Computed values

HSE06 (relaxed in HSE06) + transition-state theory with r2SCAN prefactors predicts that interstitial H in amorphous In-Ga-Zn oxide (In:Ga:Zn = 2:3:1) (174-atom sample no. 1) (remark: a learned potential made the glass; the activation energy is too high, to judge by measurements) has a log10 of the diffusivity's Arrhenius prefactor in cm²/s (charge +1, 100 to 400 °C) of -0.8.